## WPt2 (Immm, No. 71)
DFT (LDA) results
average DOS within approximately ±0.4 eV of the Fermi level: 0.528 states/eV per atom